## low-density amorphous InGaZnO₄ (4.75 g/cm³), O vacancy with one H 4.1 Å away (charge 0; as H on metal; the missing O was bonded to 1 In and 2 Ga; the metals nearest to the vacant site are In at 1.7 Å, Ga at 2.3 Å, Zn at 2.3 Å, Zn at 3.8 Å and Ga at 3.8 Å)
DFT (r2SCAN) results
remark: not checked against measurements; a learned potential made the glass; this form is never the stable one in HSE06
square root of the second central moment of the full EPR spectrum due to In, Ga and H hyperfine interactions: 556.9 mT
residual In, Ga and H hyperfine-induced ESR width without the dominant nucleus (SD of the full spectrum about its centre): 6.2 mT
participation ratio P of the spin distribution (~170-atom cell, whole cell = 1): 0.029